Ca2Hf7O16 [R-3] was studied in r2SCAN, where its square root of the per-axis mean-square displacement (MSD) of Ca at 298 K equals 0.083 Å, its square root of the per-axis mean-square displacement (MSD) of Hf at 298 K equals 0.054 Å and its square root of the per-axis mean-square displacement (MSD) of O at 298 K equals 0.074 Å.

Nd5O4(TeO3)2Cl3 [C2/m] was studied in r2SCAN (remark: without LO-TO splitting), where its maximum zone-center phonon frequency (no LO-TO splitting) equals 843 cm⁻¹.